Calculated properties

## HBr adsorbed on amorphous HfO2 with 6.7 OH per nm², coverage 0.84 per nm², intact
r²SCAN+rVV10 results
remark: one small patch, and a learned potential made the glass; at best metastable, as a reacted form is lower in r2SCAN+rVV10
min. d(Br–Hf), adsorbate Br to surface Hf: 3.46 angstrom
largest change in Br-H bond length on adsorption: 0.006 angstrom